Simulation summary

* Sc5In3N8 (space group Immm): DFT (PBEsol) (remark: without LO-TO splitting) top zone-centre optical mode 598 cm⁻¹
* ZnGa2SiO6 (space group P-3m1): rVV10 (remark: without LO-TO splitting) top zone-centre optical mode 771 cm⁻¹
* Ca2ScTaO6 (space group R-3): DFT (PBEsol) (remark: without LO-TO splitting) top zone-centre optical mode 819 cm⁻¹
* LuKTe2 (space group R-3m): DFT (PBEsol) (remark: without LO-TO splitting) top zone-centre optical mode 147 cm⁻¹
* ordered Sc0.6Al0.4N (space group R-3m): DFT (PBEsol) (remark: without LO-TO splitting) top zone-centre optical mode 733 cm⁻¹
* Cr3Si-type RhNb3: PET-OMat-S (machine-learned potential) (remark: without LO-TO splitting) top zone-centre optical mode 293 cm⁻¹
* NbCo2Si2 (space group I4/mmm), +2.4% biaxial strain in the (100) plane, other dimensions held: DFT (PBEsol) (remark: without LO-TO splitting) top zone-centre optical mode 511 cm⁻¹
* AgMn2GaSe4 (space group I-42m): DFT (r2SCAN) (remark: not the ground state; without LO-TO splitting) top zone-centre optical mode 239 cm⁻¹
* Ti3S2Se4 (space group P-3m1): r2SCAN+D3(BJ) (remark: without LO-TO splitting) top zone-centre optical mode 371 cm⁻¹
* Sn3AgSr (space group I4mm): vdW-DF (remark: without LO-TO splitting) top zone-centre optical mode 159 cm⁻¹
* GaPSSe3 (space group P1): DFT (PBEsol) (remark: without LO-TO splitting) top zone-centre optical mode 501 cm⁻¹
* LiLa2AuO2Se2 (space group P-4m2): r2SCAN+D4 (remark: without LO-TO splitting) top zone-centre optical mode 443 cm⁻¹
* L12 Co3Ta, +1.5% biaxial strain in the (001) plane: vdW-DF-cx (remark: without LO-TO splitting) top zone-centre optical mode 261 cm⁻¹
* YSbO3 (space group R3m): MACE-MPA-0 (machine-learned potential) (remark: without LO-TO splitting) top zone-centre optical mode 643 cm⁻¹
* Hf2GaC (space group R-3m): DFT (PBEsol) (remark: without LO-TO splitting) top zone-centre optical mode 606 cm⁻¹
* Ba2InPO6 (space group Fm-3m), on the lattice of Ba2InSbO6: SevenNet-0 (machine-learned potential) (remark: without LO-TO splitting) top zone-centre optical mode 516 cm⁻¹
* CuTiSiP (space group P4/nmm): PET-OMAD-S (machine-learned potential) (remark: without LO-TO splitting) top zone-centre optical mode 399 cm⁻¹
* ordered Sc0.25In0.25Al0.5N (space group R-3m), at 2.5 GPa: DFT (PBEsol) (remark: without LO-TO splitting) top zone-centre optical mode 728 cm⁻¹
* AlCsSe2 (space group Ama2): DFT (r2SCAN) (remark: without LO-TO splitting) top zone-centre optical mode 444 cm⁻¹
* CuTl3As2Se2 (space group P-4m2): PET-OMat-S (machine-learned potential) (remark: without LO-TO splitting) top zone-centre optical mode 171 cm⁻¹
* WPt2 (space group I4/mmm), on the lattice of TaPt2: PET-MAD-S 1.6 (machine-learned potential) (remark: without LO-TO splitting) top zone-centre optical mode 180 cm⁻¹
* Pd5YGe (space group P4/mmm): PET-OMAD-S (machine-learned potential) (remark: without LO-TO splitting) top zone-centre optical mode 240 cm⁻¹
* Hf2Y (space group R-3m): hybrid DFT (HSE06) (remark: without LO-TO splitting) top zone-centre optical mode 146 cm⁻¹
* PtTa (space group Pmma), +2% uniaxial strain along [001]: hybrid DFT (HSE06) (remark: without LO-TO splitting) top zone-centre optical mode 183 cm⁻¹